When a molecule of O₂ occupying an interstice of the amorphous In₂O₃ network (mean over sites next to voids) is calculated with HISS (remark: a learned potential made the glass; not checked against measurements; it may sooner change its charge at most sites; a lower hop is often missed; one hop doesn't show how mobile it is; the sites that gave a value needn't be typical), the lowest single-jump migration energy E_m of O₂ (charge 0) is 1.53 eV. When oxygen interstitial (O_i) in amorphous Ga-Zn oxide with Ga:Zn = 2:1 (mean of the values at the individual sites) is calculated with HSE06 (relaxed in HSE06) (remark: a learned potential made the glass; not checked against measurements; it may sooner change its charge at most sites; a lower hop is often missed), the lowest single-hop barrier (charge 0, the O-O bond passes to another pair of O) is 1.39 eV.